- RbKCaSnO$_{4}$ [P2/m]: WC (remark: doubtful: it includes the strain energy of another functional's geometry) energy of mixing from K2CaSnO4 and Rb2CaSnO4 in the P2/m structure -12.63 meV/atom